Calculated properties

Ti2PtS4Se2 (No. 156)
functional: rVV10
volume: 21 A^3/atom

Ag2AcLaSe4 (P2/m)
functional: GGA-PBEsol
volume: 25 A^3/atom

Zn2Al (Fm-3m)
functional: HISS
volume: 18 A^3/atom

Li3Te2 (P-3m1)
functional: r2SCAN+D4
volume: 23 A^3/atom

Pt2NiSi6 (P-3m1)
functional: HSE
volume: 15 A^3/atom

MgZn2S3 (No. 156)
functional: LDA
volume: 20 A^3/atom

Mg3Zn2Sn (No. 123)
functional: HSE
volume: 20 A^3/atom

La2ZnGe (No. 225)
functional: HISS+SOC
volume: 26 A^3/atom

Zr4PdAg (P4/mmm)
functional: GGA-PBEsol
volume: 20 A^3/atom

Ga3InNAs3 (Pmm2)
functional: r²SCAN
volume: 21 A^3/atom

MgZn2Te3 (No. 44)
functional: GAM
volume: 33 A^3/atom

In2Al2N3As (No. 8)
functional: GGA-PBEsol
volume: 15 A^3/atom